Calculated properties

crystal  system  method  remark  result
a-InGaZnO4 obtained at a quenching rate of 270 K ps⁻¹  In atom (bonded to 4 O; 3.65 Å from the defect) at an O vacancy (charge 0; the missing O was bonded to 1 In, 2 Ga and 1 Zn; nearest metals In at 1.2 Å, Ga at 1.7 Å, Ga at 2.3 Å, Zn at 2.6 Å and In at 3.6 Å)  LAK on r2SCAN geometries  such values missed their lab check, which had only other elements; a learned potential made the glass  ¹¹⁵In quadrupolar coupling constant C_Q 192 MHz
amorphous mixed oxide of indium, gallium and zinc in the atomic proportions 5:1:3  In atom (bonded to 5 O; 3.51 Å from the defect) at interstitial H (charge +1; as a hydroxyl; nearest metals Zn at 2.4 Å, In at 2.6 Å, Ga at 2.6 Å, In at 2.8 Å and In at 3.1 Å)  r²SCAN  such values missed their lab check, which had only other elements; a learned potential made the glass  ¹¹⁵In quadrupolar coupling constant C_Q -166 MHz; ηQ 0.44
amorphous mixed oxide of indium, gallium and zinc in the atomic proportions 3:1:1  In atom (bonded to 5 O; 3.62 Å from the defect) at an O vacancy (charge 0; the missing O was bonded to 3 In; nearest metals In at 1.7 Å, In at 2.0 Å, In at 2.6 Å, Zn at 3.3 Å and In at 3.6 Å)  LAK on r2SCAN geometries  such values missed their lab check, which had only other elements; a learned potential made the glass  ¹¹⁵In quadrupolar coupling constant C_Q -263 MHz
amorphous mixed oxide of indium, gallium and zinc in the atomic proportions 4:1:1  In atom (with a share of the trapped electrons; neighbours O at 2.15, 2.20, 2.26, 2.37 and 2.51 Å; nearest metal Ga at 2.81 Å; 1.71 Å from the defect) at an O vacancy holding one H (charge -1; as H on metal; the missing O was bonded to 3 In and 1 Zn; nearest metals Ga at 1.7 Å, In at 1.7 Å, In at 2.5 Å, In at 2.9 Å and Zn at 3.2 Å)  HSE06 on r2SCAN geometries  such values missed their lab check, which had only other elements; a learned potential made the glass; metals trap two of the electrons, and in HSE06 such forms are almost never as stable as charge +1  ¹¹⁵In quadrupolar coupling constant C_Q -205 MHz; ηQ 0.31